{"formula": "Zn0.1875Cd0.1875Mg0.625S/MgS on GaAs(001)", "xc": "HSE06 + SOC", "conduction-band edge of MgS above that of Zn₀.₁₈₇₅Cd₀.₁₈₇₅Mg₀.₆₂₅S [eV]": 0.463, "valence-band edge of Zn₀.₁₈₇₅Cd₀.₁₈₇₅Mg₀.₆₂₅S above that of MgS [eV]": 0.399, "calculated bandgap of Zn₀.₁₈₇₅Cd₀.₁₈₇₅Mg₀.₆₂₅S [eV]": 3.673, "calculated bandgap of MgS [eV]": 4.534}
{"formula": "Ni₂P on top of GaN(101̄0)", "xc": "DFT (r2SCAN)", "interfacial energy γ [J/m2]": 1.36}
{"formula": "amorphous Mg0.5Si0.5O1.09N0.27 on GaN", "xc": "DFT (r2SCAN)", "remark": "a learned potential made the glass", "insulator density [g/cc]": 2.666, "electronic contribution to the insulator's dielectric constant": 2.708}
{"formula": "SrMoO₄(112) with a Cd(0001) overlayer", "xc": "r2SCAN+rVV10", "interlayer distance at the interface [Å]": 2.13}
{"formula": "LuVO₄(100) [I4₁/amd]/HfO₂(101) [P4₂/nmc] stack", "xc": "r2SCAN+rVV10 with HSE06 band edges", "valence-band edge of LuVO₄ above that of HfO₂ [eV]": 0.25, "conduction-band edge of LuVO₄ above that of HfO₂ [eV]": -1.63}
{"formula": "AgInO₂(011̄2) [R3̄m]/CdS(101̄0) [P6₃mc] stack", "xc": "r2SCAN+rVV10 with HSE06 band edges", "valence-band edge of AgInO₂ above that of CdS [eV]": -0.16, "conduction-band edge of AgInO₂ above that of CdS [eV]": -0.74}
{"formula": "Ca₃BiN(110) [Pm3̄m] covered by MoO₂(100) [P4₂/mnm]", "xc": "r2SCAN+rVV10", "remark": "this method failed a lab check: work of separation", "work of separation [J/m2]": 1.16}
{"formula": "ZrO₂–crystalline Zr₃NbN₄ interface", "xc": "DFT (r2SCAN)", "remark": "a learned potential made the glass", "work function of the separated electrode [eV]": 2.451, "W_sep (unrelaxed) [J/m2]": 2.368}
{"formula": "Si₃N₄(101̄0) [P6₃/m] contacted by Ru₂Si(001) [Pnma]", "xc": "r2SCAN+rVV10 with HSE06 band edges", "remark": "this method failed a lab check: a barrier's change between two metals on one substrate", "n-type Schottky barrier height [eV]": 3.82, "p-type Schottky barrier height [eV]": 1.97}
{"formula": "C-terminated Ti₃AlC(001) with a Cr(110) overlayer", "xc": "r2SCAN+rVV10", "work of separation [J/m2]": 3.70, "Wad (capped at 2γ_metal) [J/m2]": 3.70, "interlayer distance at the interface [Å]": 1.68}
{"formula": "Nb5Si3 on InAlAs2(001)", "xc": "r2SCAN with HSE06 band edges", "remark": "this method failed its lab check", "n-type Schottky barrier height [eV]": 0.63, "p-type Schottky barrier height [eV]": 0.73}
{"formula": "Al₂O₃–crystalline Nb₃HfN₄ interface, with 2 interfacial O atoms per nm²", "xc": "DFT (r2SCAN)", "remark": "a learned potential made the glass; this method failed its lab check", "effective gate work function φm,eff [eV]": 4.418}
{"formula": "amorphous Lu0.6Sr0.4O0.79N0.34 on GaN", "xc": "DFT (r2SCAN)", "remark": "a learned potential made the glass", "insulator density [g/cc]": 7.113, "electronic contribution to the insulator's dielectric constant": 4.162}
{"formula": "La₂O₃(0001) [P3̄m1] covered by AlTi₄N₃(0001) [P6₃/mmc]", "xc": "r2SCAN+rVV10", "minimum interfacial distance [Å]": 2.05, "dipole potential step across the interface [eV]": 2.94}
{"formula": "Sc3RuC4 on BeTe(001)", "xc": "r2SCAN with HSE06 band edges", "remark": "this method failed its lab check", "n-type Schottky barrier height [eV]": 1.09, "p-type Schottky barrier height [eV]": 1.32}
{"formula": "Fd-3m Ge(100) on Cmc21 SrBi2Ta2O9(100)", "xc": "r2SCAN+rVV10 with HSE06 band edges", "valence-band edge of Ge above that of SrBi₂Ta₂O₉ [eV]": 3.44, "conduction-band edge of Ge above that of SrBi₂Ta₂O₉ [eV]": 0.38}